Calculated properties

the reaction TiCl4* + AlCl3* → AlCl4* + TiCl3* on Al-terminated Al3Ti(110) by optB88-vdW//rev-vdW-DF2 (remark: the same calculation in rev-vdW-DF2 missed its lab check; the program warned about an electronic state; close to its periodic image, so may depend on the cell's size; only an estimate, as no saddle converged) -> ETS − EIS, with the reactants adsorbed separately as the initial state 1.29 eV
ZrPdSb [Pnma], r2SCAN structure, axes b < a < c by r²SCAN + Boltzmann transport with a constant relaxation time (remark: this method missed its lab check on Hall coefficients for a constant mean free path) -> ordinary Hall coefficient for B ∥ a and ωcτ ≪ 1 at 295 K (RH < 0 for electrons) 11.1 ×10⁻¹⁰ m³/C, ordinary RH (B ∥ b, B → 0, 295 K) 3.19 ×10⁻¹⁰ m³/C, low-field ordinary Hall coefficient RH at 295 K for B ∥ c 8.06 ×10⁻¹⁰ m³/C, 295 K ordinary Hall coeff. (low field, avg. over directions, − for electrons, + for holes) 7.46 ×10⁻¹⁰ m³/C
gas-phase reaction Ag(NEt2) → Ag(NHEt) + C2H4 by CCSD(T)//PBE0-D3(BJ) (remark: not checked against measurements) -> ΔH(298 K) of reaction 81.9 kJ/mol
amorphous Si₃N₄ with 4.3×10¹⁴ cm⁻² NH₂ and 4.3×10¹⁴ cm⁻² NH, octylphosphonic acid adsorbed, 2.33 nm² cell by r²SCAN+rVV10 (remark: one patch of a glass that a learned potential made; the slab has a lower form) -> difference in cell dipole moment, after minus before adsorption (positive if its positive end points outward) -0.31 e Å, zero-point correction to the adsorption energy, ΔE_ZPE 0.03 eV, ΔS_ads (harmonic, 250 °C, 1 bar) -269 J/(mol K)
Hf₀.₅Zr₀.₅O₂ (polar orthorhombic Pca2₁) doped with Sc on 6.25% of the cation sublattice and charge-balanced by vacancies on 1.56% of O sites, (001) film at -2% biaxial strain, one quasi-random Hf15Zr15Sc2O63 cell, uniform polarization reversal with the polar and spacer layers swapping roles by r²SCAN (remark: not checked against measurements) -> ferroelectric switching energy barrier 57.1 meV per formula unit, ΔE between final and initial polarization states, E_final − E_initial, with dopants kept on their original sites 18.1 meV per formula unit, half of the polarisation reversal 2P_s along the c-axis 54.3 μC/cm2
yttrium-doped TiO₂ anatase with interstitial lithium (1 Y in place of Ti and 1 Li_int in 8 formula units), lowest arrangement found, stress-free, space group P1, the ideal anatase cell's axes a ≤ b by r²SCAN+rVV10 (remark: this method missed its lab check; functionals give different space groups; the cell is polar, so this may be a frozen ferroelectric's response) -> soft-mode wavenumber along a 256 1/cm, soft-mode frequency (E ∥ b) 106 1/cm, polar soft-mode frequency ωSM along c 282 1/cm, ratio of the soft-mode dielectric strength to the ionic permittivity along a 0.26, fraction of the b-axis ionic permittivity due to the soft mode 0.18, c-axis soft-mode contribution normalized to the c-axis ionic dielectric constant 0.14
amorphous In-Ga oxide (In:Ga = 1:1), In atom (bonded to 5 O; 2.97 Å from the defect) at interstitial H (charge -1; as H on metal; nearest metals In at 1.8 Å, Ga at 2.3 Å, Ga at 2.9 Å, In at 3.0 Å and Ga at 3.2 Å) by HSE06 on r²SCAN geometries (remark: such values missed their lab check, which had only other elements; a learned potential made the glass; usually not the lowest form at this charge) -> ¹¹⁵In quadrupole coupling C_Q (eQV_zz/h) -230 MHz
aminated monoclinic HfO2(001), with 3.8 bridging NH2 and 3.8 bridging OH per nm², etch step *Hf + *OH + HCl(g) + H2O(g) → *Hf-Cl + H2O(g) + H2O(g) (HCl turning OH into H2O, with H2O as the proton's relay), 1.06 nm² cell by RPBE//r²SCAN+rVV10 (remark: not checked against measurements; a barrierless path may exist; other bonds change too; the surface is metastable, as it has a lower form) -> reverse barrier from the adsorbed products 0.96 eV, overall barrier including desorption (largest rise from any state to a later one) 1.18 eV
amorphous In-Ga-Zn-O (In:Ga:Zn = 2:1:3), O atom (bonded to 2 In and 2 Zn; 3.21 Å from the defect) at interstitial H (charge +1; as a hydroxyl; nearest metals Zn at 2.3 Å, Zn at 2.4 Å, Ga at 2.5 Å, In at 2.9 Å and In at 2.9 Å) by r²SCAN (remark: not checked against measurements; a learned potential made the glass; without the cell's charged background, about 0.2 eV higher per unit of positive charge; with the core hole its sign may differ) -> initial-state ΔBE(O 1s) vs. the O mean in the defect-free film -0.40 eV, initial-state O 1s core-level binding energy shift relative to the same atom in the defect-free structure 0.08 eV
amorphous Al2O3 with 7.2 OH per nm², reaction Mo(MeCp)(CO)2(NO) → Mo(MeCp)(CO)(NO)* + CO (Mo(MeCp)(CO)2(NO) = dicarbonyl(methylcyclopentadienyl)(nitrosyl)molybdenum) at a full inhibitor layer of (dimethylamino)trimethylsilane (bound by SiMe3(NMe2) + H* → SiC3H9* + C2H7N; 2.7 per nm²), less one molecule per cell,, 1.11 nm² cell by ωB97M-V//r²SCAN+rVV10 (remark: not checked against measurements; from a constrained structure, not a true saddle; one patch of a glass that a learned potential made; the slab has a lower form; the true top may be higher) -> apparent activation energy relative to the separated reactants -0.34 eV, barrier height measured from the adsorbed state 0.74 eV, transition-state energy difference between the inhibited and uninhibited surfaces (inhibited − uninhibited, each at its best site) -0.15 eV
4-atom Al cluster on CH₃-covered Si(111) with full coverage of one CH₃ on each top-layer Si atom, lowest form found, unreacted with the surface by GGA-PBEsol (remark: the same calculation in r2SCAN+rVV10 missed its lab check) -> binding energy per atom relative to isolated adatoms (positive = bound) 1.55 eV, E_(N−1) + E1 − EN (adsorbed clusters and isolated adatom) 2.33 eV, energy per atom relative to the bulk metal 2.01 eV, cohesive energy per atom of the adsorbed cluster, including its bonding to the surface, vs. free atoms (positive = bound) 1.80 eV, ΔE of fission into supported clusters of size 2 and 2 3.01 eV
low-density non-crystalline InGaZnO₄ (mass density 5.53 g/cm³), O atom (bonded to 1 In, 1 Ga and 2 Zn; 2.70 Å from the defect) at an O vacancy holding one H (charge -1; as H on metal; the missing O was bonded to 2 In, 1 Ga and 1 Zn; nearest metals Zn at 1.6 Å, In at 2.0 Å, In at 2.7 Å, Ga at 3.3 Å and Zn at 3.4 Å) by r²SCAN (remark: such values missed their lab check; a learned potential made the glass; metals trap two of the electrons, and in HSE06 such forms are almost never as stable as charge +1; includes a lasting rearrangement of the glass) -> C_Q(¹⁷O) -3.83 MHz, electric field gradient asymmetry parameter 0.08